DFT results

crystal	case	method	remark	kB T² d ln k/dT for the reaction from the adsorbed state at 250 °C [eV]	log10[k(250 °C)/s⁻¹] for the adsorbed precursor state reacting	log10 of the rate constant of the reverse reaction in s⁻¹ at 250 °C	log10(k_des/s⁻¹) of the gaseous product at 250 °C	log10 of the reactive sticking probability at 250 °C
amorphous SiO2 with 4.1 OH per nm²	reaction O-H* + Ru(dmpd)2 → O-Ru(dmpd)* + Hdmpd (Ru(dmpd)2 = bis(2,4-dimethylpentadienyl)ruthenium) at a full inhibitor layer of (dimethylamino)trimethylsilane (bound by SiMe3(NMe2) + H* → SiC3H9* + C2H7N; 2.8 per nm²), less one molecule per cell,, 1.45 nm² cell, gas at 10 Pa	transition-state theory on optB88-vdW//r2SCAN+rVV10	not checked against measurements; one patch of a glass that a learned potential made; the slab has a lower form; with estimated vibrations	1.25	1.9	9.3	12.5	-8.4